Crystal & Space group & System & Theory & Adsorption energy of CO by RPBE [eV] \\
\hline
InZr$_{3}$N$_{2}$ (indium zirconium nitride) & P6$_{3}$/mmc, No. 194 & (10$\bar{1}$0) slab & RPBE & -1.298 \\